First-principles data

rev-vdW-DF2 run on reaction H2* → 2 H* on Al-terminated θ-CuAl2(001) precovered with 21.9 H per nm², surface cell area 1.46 nm² (remark: not checked against measurements; a stray imaginary mode, so a lower structure may lie near; the surface itself rearranges) finished: reaction energy (each species adsorbed separately) = 0.62 eV